DFT results

Within DFT-HSE06, a near-interfacial H_i defect in the SiO2-on-4H-SiC(1-100) structure (within amorphous SiO2, 1.7 Å off interface 1, attached to 1 O in charge state q = +1, to 1 O in charge state q = -1) (remark: one site in one model; shallow levels aren't counted; its rebonding leaves an atom further out short of a bond; involves a charge that breaks a bond of the interface's own; the H stays a proton, with its electrons on the stack's own atoms) is found to have a lowest-formation-energy charge state with the Fermi level at the valence band edge of 4H-SiC of 1 e and a lowest-formation-energy charge state at the 4H-SiC conduction band minimum of -1 e.